TiNbGe2 (space group Amm2) was studied in PBE, where its formation enthalpy equals -0.3 eV/atom.
Within RPBE, Sr2ZrTiO6 (space group P4/mmm) is found to have a formation enthalpy of -3.2 eV/atom.